Computed values

According to MACE-MPA-0 (machine-learned potential), Si3Sn (space group P-4m2) (-1.6% biaxial strain in the (001) plane) has a total energy per atom referenced to zero strain of 3.712 meV atom⁻¹ and an average in-plane normal stress (+ tensile, − compressive) of -1.550 GPa. At the PET-OMat-S (machine-learned potential) level, PtNiGeSi (space group P21) (-2.25% uniaxial strain along [100], other dimensions held) shows a total energy per atom referenced to zero strain of 5.057 meV atom⁻¹ and a σ_uniaxial (tensile > 0) of -5.085 GPa. At the PET-OMat-S+D3(BJ) (machine-learned potential) level, monoclinic GaLiCl4 (space group C2/m, #12) (+3% uniaxial strain along [010], other dimensions held) shows a total energy per atom referenced to zero strain of 3.761 meV atom⁻¹ and a σ_uniaxial (tensile > 0) of 1.825 GPa. According to DFT (LDA), rhombohedral ordered Ge0.25Si0.75 (space group R3m, #160) (-1.5% biaxial strain in the (0001) plane) has a total energy per atom referenced to zero strain of 6.344 meV atom⁻¹ and an average in-plane normal stress (+ tensile, − compressive) of -3.454 GPa. At the PET-MAD-S 1.6 (machine-learned potential) level, tetragonal Zr2CN (space group P4/mmm, #123) (-1.5% biaxial strain in the (100) plane) shows a total energy per atom referenced to zero strain of 8.151 meV atom⁻¹ and an average in-plane normal stress (+ tensile, − compressive) of -7.077 GPa. At the rev-vdW-DF2 level, monoclinic SnHfSe2Te2 (space group Pm, #6) (+2.4% biaxial strain in the (100) plane) (remark: doubtful) shows a total energy per atom referenced to zero strain of 7.505 meV atom⁻¹. According to PET-OMAD-S (machine-learned potential), trigonal AlYIn2N4 (space group P3m1, #156) (+0.75% biaxial strain in the (0001) plane) has a total energy per atom referenced to zero strain of 1.101 meV atom⁻¹ and an average in-plane normal stress (+ tensile, − compressive) of 1.540 GPa. At the PET-OMAD-S (machine-learned potential) level, hexagonal TlScS2 (space group P6_3/mmc, #194) (+2% biaxial strain in the (10-10) plane, other dimensions held) shows a total energy per atom referenced to zero strain of 7.087 meV atom⁻¹ and an average in-plane normal stress (+ tensile, − compressive) of 2.437 GPa. At the revPBE+D3(BJ) level, rhombohedral ZnGeN2 (space group R3m, #160) (+0.75% shear strain between [11-20] and [1-100]) shows a total energy per atom referenced to zero strain of 0.132 meV atom⁻¹ and a shear stress of 0.540 GPa. At the MACE-MPA-0 (machine-learned potential) level, orthorhombic SnHf2GeO8 (space group Immm, #71) (-2.4% biaxial strain in the (001) plane, other dimensions held) shows a total energy per atom referenced to zero strain of 24.76 meV atom⁻¹ and an average in-plane normal stress (+ tensile, − compressive) of -14.74 GPa. At the MACE-MPA-0 (machine-learned potential) level, rhombohedral In3BiO6 (space group R3, #146) (-1% biaxial strain in the (0001) plane) shows a total energy per atom referenced to zero strain of 2.152 meV atom⁻¹ and an average in-plane normal stress (+ tensile, − compressive) of -2.452 GPa. At the GFN1-xTB (tight binding) level, hexagonal ordered W0.25Mo0.75Se2 (space group P-6m2, #187) (+4.5% shear strain between [0001] and [11-20]) shows a total energy per atom referenced to zero strain of 0.896 meV atom⁻¹ and a shear stress of 0.301 GPa. According to PET-OMat-S (machine-learned potential), orthorhombic ScGdO3 (-0.8% uniaxial strain along [010]) has a total energy per atom referenced to zero strain of 0.389 meV atom⁻¹ and a σ_uniaxial (tensile > 0) of -1.271 GPa. At the PBE+D3(BJ)+U level, a 2D sheet of SnCuO2 (-1% uniaxial strain along a shortest lattice vector) shows a total energy per atom referenced to zero strain of 0.654 meV atom⁻¹ and a σ_2D (uniaxial, tensile positive) of -0.546 N/m. According to PBE+D3(BJ), hexagonal ordered GaSe0.5S0.5 (space group P-6m2, #187) (-1.5% biaxial strain in the (0001) plane) has a total energy per atom referenced to zero strain of 4.421 meV atom⁻¹ and an average in-plane normal stress (+ tensile, − compressive) of -1.952 GPa. At the GFN1-xTB (tight binding) level, InGa2P3 (space group Cmc21) (-1% uniaxial strain along [100]) shows a total energy per atom referenced to zero strain of 0.729 meV atom⁻¹ and a σ_uniaxial (tensile > 0) of -1.021 GPa. According to MACE-MPA-0 (machine-learned potential), trigonal Al3Ga2InN6 (space group P3m1, #156) (+3.38% shear strain between [1-100] and [0001]) has a total energy per atom referenced to zero strain of 3.023 meV atom⁻¹ and a shear stress of 2.406 GPa. According to PET-OMat-S+D3(BJ) (machine-learned potential), orthorhombic ScHS2 (space group Cmc2_1, #36) (+1.5% biaxial strain in the (010) plane, other dimensions held) has a total energy per atom referenced to zero strain of 3.449 meV atom⁻¹ and an average in-plane normal stress (+ tensile, − compressive) of 1.852 GPa. According to DFT (r2SCAN), Ba2CaWO6 (space group I4/m) (-3% biaxial strain in the (110) plane) has a total energy per atom referenced to zero strain of 25.70 meV atom⁻¹ and an average in-plane normal stress (+ tensile, − compressive) of -9.512 GPa. At the MACE-MPA-0 (machine-learned potential) level, monoclinic FeCrB8 (space group P2/m, #10) (+2.4% biaxial strain in the (001) plane) shows a total energy per atom referenced to zero strain of 12.79 meV atom⁻¹ and an average in-plane normal stress (+ tensile, − compressive) of 11.18 GPa. According to r2SCAN+D4, monoclinic MgCaCl4 (space group C2/m, #12) (+2% uniaxial strain along [010]) (remark: doubtful: it includes the strain energy of another functional's geometry) has a total energy per atom referenced to zero strain of 1.359 meV atom⁻¹. At the SevenNet-l3i5+D3(BJ) (machine-learned potential) level, hexagonal WS2 (space group P6_3/mmc, #194) (+3% biaxial strain in the (0001) plane) shows a total energy per atom referenced to zero strain of 26.67 meV atom⁻¹ and an average in-plane normal stress (+ tensile, − compressive) of 7.769 GPa. At the PET-OMat-S (machine-learned potential) level, MnFePtNi (space group Pmmm) (+0.5% biaxial strain in the (001) plane) shows a total energy per atom referenced to zero strain of 0.417 meV atom⁻¹ and an average in-plane normal stress (+ tensile, − compressive) of 0.977 GPa. According to rev-vdW-DF2, tetragonal NiCoFe2 (space group P4/mmm, #123) (-2.25% uniaxial strain along [100], other dimensions held) (remark: doubtful: it includes the strain energy of another functional's geometry) has a total energy per atom referenced to zero strain of 9.171 meV atom⁻¹. At the PET-MAD-S 1.6 (machine-learned potential) level, monoclinic IrTe2 (space group C2/m, #12) (-1% biaxial strain in the (001) plane) shows a total energy per atom referenced to zero strain of 2.397 meV atom⁻¹ and an average in-plane normal stress (+ tensile, − compressive) of -1.607 GPa. According to DFT (r2SCAN), monoclinic AlInB2N4 (space group Pm, #6) (+3% biaxial strain in the (010) plane, other dimensions held) has a total energy per atom referenced to zero strain of 25.61 meV atom⁻¹ and an average in-plane normal stress (+ tensile, − compressive) of 12.79 GPa. At the PET-OMat-S (machine-learned potential) level, cubic Ni4ZrCe (space group F-43m, #216) (-3% biaxial strain in the (001) plane, other dimensions held) shows a total energy per atom referenced to zero strain of 25.81 meV atom⁻¹ and an average in-plane normal stress (+ tensile, − compressive) of -10.06 GPa. At the PET-OMAD-S (machine-learned potential) level, BaPbSn2O6 (space group P4/mmm) (+1.2% shear strain between [110] and [001]) shows a total energy per atom referenced to zero strain of 0.508 meV atom⁻¹ and a shear stress of 0.973 GPa. According to PET-OMAD-S (machine-learned potential), ScInN2 (space group Cm) (+2.4% shear strain between [001] and [010]) has a total energy per atom referenced to zero strain of 0.944 meV atom⁻¹ and a shear stress of 0.846 GPa. At the PBE+D3(BJ) level, CdI2-type SnSe2 (+1% biaxial strain in the (0001) plane) shows a total energy per atom referenced to zero strain of 1.618 meV atom⁻¹ and an average in-plane normal stress (+ tensile, − compressive) of 1.060 GPa. According to PET-MAD-S 1.6 (machine-learned potential), rhombohedral Pt2LaSi (space group R-3m, #166) (+2% uniaxial strain along [11-20]) has a total energy per atom referenced to zero strain of 3.914 meV atom⁻¹ and a σ_uniaxial (tensile > 0) of 3.075 GPa. At the SevenNet-0 (machine-learned potential) level, Na3ClI2 (space group P-3m1) (+1.5% biaxial strain in the (0001) plane) shows a total energy per atom referenced to zero strain of 1.168 meV atom⁻¹ and an average in-plane normal stress (+ tensile, − compressive) of 0.407 GPa.